First-principles data

Task: estimate the HSE06 result for ZnIn2SnP4 [I-42m].
Answer: least vertical distance from the electrons' band to the next, near its edge, in HSE06, up to 5 eV 0.66 eV

Q: What does HSE06 give for SbSiTe3 [R-3]?
A: The least vertical distance from the electrons' band to the next, near its edge, in HSE06, up to 5 eV is 0.65 eV.

Q: What does HSE06 give for SnP2S6 [R3] (carriers: electrons)?
A: The least vertical distance from the electrons' band to the next, near its edge, in HSE06, up to 5 eV is 1.49 eV.

Q: What does HSE06 give for Hg2SnSe4 [I-4]?
A: The least vertical distance from the electrons' band to the next, near its edge, in HSE06, up to 5 eV is 1.96 eV.

Task: estimate the HSE06 result for defect chalcopyrite ZnGa2S4 [I-4].
Answer: least vertical distance from the electrons' band to the next, near its edge, in HSE06, up to 5 eV 0.78 eV

Task: estimate the HSE06 result for wolframite InNbO4.
Answer: least vertical distance from the electrons' band to the next, near its edge, in HSE06, up to 5 eV 0.10 eV